{"formula": "hydroxylated anatase TiO2(001), with 4.7 terminal OH per nm²", "case": "surface Ti atom (bonded to 5 O, and to N of the adsorbate; 1.5 Å below the adsorbate-free surface's top heavy atom; one of 2 alike) beside the adsorbed product of the step O-H* + Zr(NMe2)4 → O-Zr(NMe2)3* + HNMe2, coverage 0.78 per nm²", "xc": "r2SCAN+rVV10", "remark": "the real surface's full reconstruction is left out; the product may have lower forms", "shortest bond length Ti-O [Å]": 1.85, "longest bond length Ti-O [Å]": 2.10, "bond length Ti-N (to the adsorbate) [Å]": 2.09}